First-principles data

## WMoZr2N4 [P-6m2], (2,2) superlattice
PET-MAD-S 1.6 (machine-learned potential) results
volume: 13 Å³ per atom

## MoWGe2Si2 [C2/m], 2 + 2 superlattice
DFT (PBE) results
theoretical band-gap energy: 0.0 eV

## MoS2, sheet, two layers, parallel, S over a hollow
PBE+D3(BJ) results
remark: doubtful
electron affinity: 4.2 eV

## Pt2SrBaAs2 [P-3m1], (3,3) superlattice
PET-OMAD-S (machine-learned potential) results
enthalpy of formation: -1.0 eV/atom

## CoPd3SeSTe2 [P3m1], (1,1) superlattice
PET-OMat-S (machine-learned potential) results
volume: 19 Å³ per atom

## SnIn [P4/nmm], (2,2) superlattice
DFT (PBE) results
volume: 28 Å³ per atom

## OsAsP [P21212], (2,2) superlattice
DFT (PBEsol) results
me*: 1.07 mₑ

## YScIn2N4 [Cm]
MACE-MPA-0 (machine-learned potential) results
enthalpy of formation: -0.8 eV/atom